1. aluminum and tantalum co-doped Hf0.5Zr0.5O2, antipolar orthorhombic phase (Pbca), at 6.25% and 6.25% of cation sites, respectively, coherent with the (001) plane of the polar phase at -2% biaxial strain, in its own most stable orientation, one SQS supercell (Hf14Zr14Al2Ta2O64): r²SCAN+rVV10 unit-cell volume per cation site 32.82 Å^3, (σ_xx + σ_yy)/2 with z along the plane normal, tensile positive 1.4 GPa
2. rock salt GaN with As on 2.08% of the anion sites, stress-free, Ga48N47As cell: r²SCAN+rVV10 unit-cell volume per cation site 19.05 Å^3
3. polar orthorhombic (Pca21) Hf0.25Zr0.75O2 with La on 6.25% of the cation sites and compensating vacancies on 1.56% of the O sites, stress-free, one quasi-random Zr23Hf7La2O63 cell, uniform polarization reversal with oxygen crossing the cation planes, through Pbcm: r²SCAN+rVV10 transition-state cell volume normalized per cation site 33.68 Å^3, theoretical band-gap energy (at the transition state) 3.96 eV
4. wurtzite-structure ZnO with 25% of its cation sites occupied by Be, Zn36Be12O48 SQS (one configuration), (0001) film strained biaxially by -2%, homogeneous +P to -P or reverse switching through the layered hexagonal structure: r²SCAN+rVV10 transition-state cell volume normalized per cation site 21.43 Å^3, axial ratio c/a of the saddle-point configuration 1.785, theoretical band-gap energy (at the transition state) 1.96 eV
5. polar orthorhombic (Pca21) Hf0.25Zr0.75O2 with Gd on 6.25% of the cation sites and compensating vacancies on 1.56% of the O sites, stress-free, one quasi-random Zr23Hf7Gd2O63 cell, uniform polarization reversal through the tetragonal structure: r²SCAN+rVV10 (remark: 4f levels left out) transition-state cell volume normalized per cation site 34.16 Å^3, theoretical band-gap energy (at the transition state) 4.07 eV
6. Ga-doped polar orthorhombic ZrO2 (Pca2₁) with Ga on 6.25% of cation sites and charge-compensating vacancies on 1.56% of O sites, (001) film, 0% biaxial strain, Zr30Ga2O63 SQS cell, homogeneous polarization switching with polar and spacer layers interchanged: r²SCAN+rVV10 transition-state cell volume normalized per cation site 33.78 Å^3, theoretical band-gap energy (at the transition state) 4.05 eV
7. polar orthorhombic (Pca21) HfO2 with Ca on 3.12% of the cation sites and Mo on 3.12% of the cation sites, zero pressure, one Hf30CaMoO64 SQS: r²SCAN+rVV10 unit-cell volume per cation site 33.21 Å^3, avg. polar displacement of anions vs. ideal fluorite lattice sites 0.284 angstrom
8. polar orthorhombic (Pca21) ZrO2 with Y on 6.25% of the cation sites and Nb on 6.25% of the cation sites, coherent with the (001) plane of the polar phase at +2% biaxial strain, in its own most stable orientation, one SQS supercell (Zr28Y2Nb2O64): r²SCAN+rVV10 unit-cell volume per cation site 34.85 Å^3, (σ_xx + σ_yy)/2 with z along the plane normal, tensile positive 5.9 GPa
9. lanthanum and molybdenum co-doped tetragonal-phase Hf0.5Zr0.5O2 (P42/nmc), at 12.5% and 6.25% of cation sites, respectively, zero pressure, one Hf13Zr13La4Mo2O64 SQS: r²SCAN+rVV10 (remark: the tetragonal cell is distorted, and is tetragonal only on average) unit-cell volume per cation site 35.22 Å^3
10. polar orthorhombic (Pca21) HfO2 with Nd on 6.25% of the cation sites and compensating vacancies on 1.56% of the O sites, (111) film at -2% biaxial strain, one quasi-random Hf30Nd2O63 cell, lowest unconstrained path found for polarization reversal in 32 formula units: r²SCAN+rVV10 (remark: 4f levels left out) transition-state cell volume normalized per cation site 33.38 Å^3, theoretical band-gap energy (at the transition state) 3.92 eV
11. polar orthorhombic (Pca21) ZrO2 with Al on 12.5% of the cation sites and compensating vacancies on 3.12% of the O sites, with the dopants filling adjacent cation planes in turn, normal to the polar phase's c axis, stress-free, Zr28Al4O62 cell, lowest unconstrained path found for polarization reversal in 32 formula units: r²SCAN+rVV10 (remark: the polar phase is strongly distorted) transition-state cell volume normalized per cation site 32.90 Å^3, theoretical band-gap energy (at the transition state) 4.26 eV
12. ZnS with the flat-layer hexagonal structure, held unbuckled, σ = 0: r²SCAN+rVV10 unit-cell volume per cation site 38.91 Å^3, c/a ratio 1.464
13. wurtzite ZnO with Be on 8.33% of the cation sites, (0001) film at -1% biaxial strain, one quasi-random Zn44Be4O48 cell, lowest unconstrained path found for polarization reversal in 48 formula units: r²SCAN+rVV10 transition-state cell volume normalized per cation site 22.64 Å^3, axial ratio c/a of the saddle-point configuration 1.678, theoretical band-gap energy (at the transition state) 1.42 eV
14. Ca/Zr co-substituted wurtzite GaN with cation-site fractions of 8.33% Ca and 8.33% Zr, (0001) film, +2% biaxial strain, one Ga40Ca4Zr4N48 SQS, lowest-barrier unconstrained switching path found, 48 f.u.: r²SCAN+rVV10 transition-state cell volume normalized per cation site 24.94 Å^3, axial ratio c/a of the saddle-point configuration 1.558, theoretical band-gap energy (at the transition state) 1.85 eV
15. polar orthorhombic (Pca21) HfO2 with Ca on 3.12% of the cation sites and W on 3.12% of the cation sites, zero pressure, one Hf30CaWO64 SQS: r²SCAN+rVV10 unit-cell volume per cation site 33.21 Å^3, avg. polar displacement of anions vs. ideal fluorite lattice sites 0.284 angstrom
16. polar orthorhombic (Pca21) HfO2 with Ca on 3.12% of the cation sites and Ta on 6.25% of the cation sites, no applied stress, Hf29Ta2CaO64 quasirandom supercell (one configuration), homogeneous reversal via polar-spacer layer interchange: r²SCAN+rVV10 (remark: another path to the same state is lower) transition-state cell volume normalized per cation site 35.28 Å^3, theoretical band-gap energy (at the transition state) 4.64 eV
17. Y-doped polar orthorhombic HfO2 (Pca2₁) with Y on 12.5% of cation sites and charge-compensating vacancies on 3.12% of O sites, (111) layer under equibiaxial strain of 0%, one Hf28Y4O62 special quasi-random cell, domain-wall-free polarization reversal through the tetragonal phase: r²SCAN+rVV10 (remark: the tetragonal structure is distorted) transition-state cell volume normalized per cation site 33.64 Å^3, theoretical band-gap energy (at the transition state) 4.60 eV
18. B1-phase GaN with Zn occupying 4.17% and Sn occupying 4.17% of cation sites, zero pressure, one Ga44Zn2Sn2N48 SQS: r²SCAN+rVV10 unit-cell volume per cation site 18.96 Å^3
19. polar orthorhombic (Pca21) ZrO2 with Y on 6.25% of the cation sites and Mo on 3.12% of the cation sites, cell relaxed to zero stress, single Zr29Y2MoO64 SQS, lowest-energy polarization inversion path found with no imposed uniformity, 32 f.u.: r²SCAN+rVV10 transition-state cell volume normalized per cation site 34.36 Å^3, theoretical band-gap energy (at the transition state) 2.64 eV
20. vacancy-compensated, anion-doped Pca2₁ HfO2 with N on 3.12% of anion sites and 1.56% of O sites empty, (001) film, in-plane strain -2% (biaxial), Hf32O61N2 cell, uniform P → −P via Pbcm, O ions crossing cation planes: r²SCAN+rVV10 transition-state cell volume normalized per cation site 32.24 Å^3, theoretical band-gap energy (at the transition state) 3.37 eV
21. Lu-doped polar orthorhombic ZrO2 (Pca2₁) with Lu on 6.25% of cation sites and charge-compensating vacancies on 1.56% of O sites, (111) film, 0% biaxial strain, Zr30Lu2O63 SQS cell, homogeneous polarization switching with polar and spacer layers interchanged: r²SCAN+rVV10 transition-state cell volume normalized per cation site 34.08 Å^3, theoretical band-gap energy (at the transition state) 4.08 eV
22. polar orthorhombic (Pca21) Hf0.5Zr0.5O2 with La on 6.25% of the cation sites and Ta on 6.25% of the cation sites, (001) layer under equibiaxial strain of -2%, one Hf14Zr14La2Ta2O64 special quasi-random cell, domain-wall-free polarization reversal through the tetragonal phase: r²SCAN+rVV10 transition-state cell volume normalized per cation site 33.25 Å^3, theoretical band-gap energy (at the transition state) 4.25 eV
23. ZrO2 (polar orthorhombic, No. 29) doped with La on 6.25% of cation sites and Cl on 3.12% of anion sites, zero pressure, one Zr30La2O62Cl2 SQS: r²SCAN+rVV10 unit-cell volume per cation site 35.19 Å^3, avg. polar displacement of anions vs. ideal fluorite lattice sites 0.304 angstrom
24. polar orthorhombic (Pca21) Hf0.5Zr0.5O2, (101) film at 0% biaxial strain, one quasi-random Hf16Zr16O64 cell, uniform polarization reversal through the tetragonal structure: r²SCAN+rVV10 transition-state cell volume normalized per cation site 33.43 Å^3, theoretical band-gap energy (at the transition state) 4.89 eV
25. polar orthorhombic (Pca21) ZrO2 with La on 6.25% of the cation sites and Nb on 6.25% of the cation sites, coherent with the (001) plane of the polar phase at +2% biaxial strain, in its own most stable orientation, one SQS supercell (Zr28La2Nb2O64): r²SCAN+rVV10 unit-cell volume per cation site 35.35 Å^3, (σ_xx + σ_yy)/2 with z along the plane normal, tensile positive 5.5 GPa
26. tetragonal (P42/nmc) Hf0.5Zr0.5O2 with N on 3.12% of the anion sites and compensating vacancies on 1.56% of the O sites, clamped to the polar phase's (111) plane at -2% biaxial strain, in its own lowest orientation, one quasi-random Hf16Zr16O61N2 cell: r²SCAN+rVV10 unit-cell volume per cation site 33.08 Å^3, (σ_xx + σ_yy)/2 with z along the plane normal, tensile positive -2.8 GPa
27. antipolar orthorhombic (Pbca) Hf0.5Zr0.5O2 with Ca on 6.25% of the cation sites and compensating vacancies on 3.12% of the O sites, clamped to the polar phase's (001) plane at +2% biaxial strain, in its own lowest orientation, one quasi-random Hf15Zr15Ca2O62 cell: r²SCAN+rVV10 unit-cell volume per cation site 34.14 Å^3, (σ_xx + σ_yy)/2 with z along the plane normal, tensile positive 5.4 GPa
28. antipolar orthorhombic (Pbca) Hf0.75Zr0.25O2 with Y on 12.5% of the cation sites and compensating vacancies on 3.12% of the O sites, stress-free, one quasi-random Hf21Zr7Y4O62 cell: r²SCAN+rVV10 unit-cell volume per cation site 33.92 Å^3
29. antipolar o-HfO2 (Pbca) with 6.25% Lu cation substitution compensated by 1.56% vacancies on the O sublattice, coherent with the (111) plane of the polar phase at 0% biaxial strain, in its own most stable orientation, one SQS supercell (Hf30Lu2O63): r²SCAN+rVV10 unit-cell volume per cation site 33.22 Å^3, (σ_xx + σ_yy)/2 with z along the plane normal, tensile positive 0.6 GPa
30. ZrO2 (polar orthorhombic, No. 29) doped with Sc on 6.25% of cation sites and H on 3.12% of anion sites, fully relaxed, one Zr30Sc2O62H2 SQS, uniform shift-across (SA) switching path through Pbcm, O passing through the cation planes: r²SCAN+rVV10 transition-state cell volume normalized per cation site 33.03 Å^3, theoretical band-gap energy (at the transition state) 4.52 eV
31. wurtzite ZnO with Ca on 41.7% of the cation sites, stress-free, one quasi-random Zn28Ca20O48 cell, lowest unconstrained path found for polarization reversal in 48 formula units: r²SCAN+rVV10 transition-state cell volume normalized per cation site 26.71 Å^3, axial ratio c/a of the saddle-point configuration 1.311, theoretical band-gap energy (at the transition state) 2.17 eV
32. Se-for-anion substituted Pca21 Hf0.5Zr0.5O2, 1.56% of the anion sites, cell relaxed to zero stress, single Hf16Zr16O63Se SQS, lowest-energy polarization inversion path found with no imposed uniformity, 32 f.u.: r²SCAN+rVV10 transition-state cell volume normalized per cation site 33.97 Å^3, theoretical band-gap energy (at the transition state) 3.44 eV